First-principles data

Formula  Case  Method  Remark  Transition level above valence band of amorphous Hf0.5Zr0.5O2 (+3/+2) [eV]  Transition level above valence band of amorphous Hf0.5Zr0.5O2 (+2/+1) [eV]
an O vacancy with added N near the interface of amorphous Hf0.5Zr0.5O2 on amorphous SiO2  1.2 Å into the amorphous Hf0.5Zr0.5O2 from interface 1  HISS  one site in one model; a metastable level in HSE06; the defect moves or rebonds away from this site; includes a wider rearrangement of the stack; its depth differs with its charge; the same calculation in HSE06 missed its lab check  3.35  3.04